DFT results

CaCd2As2 (space group #164), (11-20)-oriented surface, 6.7 Å slab; GGA-PBE; mean nearest-neighbour (NN) spacing: 2.768 Å; separation of the film's two opposite outermost atomic planes: 4.860 Å; minimum interatomic distance: 2.713 Å
InSb, (10-10) film, about 12 Å thick, with As for the outermost Sb; GGA-PBEsol; valence band maximum below the vacuum level: 4.82 eV
Janus SnSSe (space group P3m1), sheet, 3 layers; HSE06@PBE; calculated smallest valence-to-conduction band gap at the same k-point: 1.693 eV
CdZn2Te3 (space group #156), (11-20)-oriented surface, 6.5 Å slab; DFT-LDA; E_vac − E_CBM: 3.98 eV